Calculated properties

At the PET-OMat-S (machine-learned potential) level, Ir6Zn3ZrAl2 (space group Immm) (+1.5% biaxial strain in the (100) plane) shows an average volume per atom of 14.8 Å3/atom.
At the HSE06 level, Sc2AlN3 (space group Immm, #71) (under 6 GPa) shows a calculated minimum direct energy gap of 2.837 eV.
At the r²SCAN level, D022 vanadium trialuminide (sheared by +2.25% between the [100] and [001] axes) (remark: without LO-TO splitting) shows a highest optical phonon frequency at Γ of 401 cm⁻¹.
According to optB86b-vdW, TiTa2Nb3 (space group P4/mmm, #123) (uniaxial strain ∥ [110]: +3%, transverse dimensions constant) has a mean density of states in a window of roughly ±0.2 eV centred on E_F of 1.745 states/eV per atom.